PdTl2(101) (#140) | r²SCAN | γ_surf: 0.5 J m-2
Fe3Si2V(101) (#12) | r²SCAN | γ_surf: 2.3 J m-2
defect chalcopyrite HgIn2Te4(102) (#82) | r²SCAN | γ_surf: 0.3 J m-2
Y5Au2Si2 (Cmce), (100) surface | r²SCAN | γ_surf: 1.1 J m-2
CaIn2Pd(112) (#63) | r²SCAN | γ_surf: 0.9 J m-2
AlO6TeY(10-12) (#163) | r²SCAN | γ_surf: 1.3 J m-2
Al6Sr5(10-13) (#187) | r²SCAN | γ_surf: 0.8 J m-2
As4BeHgSi2(121) (#82) | r²SCAN | γ_surf: 0.7 J m-2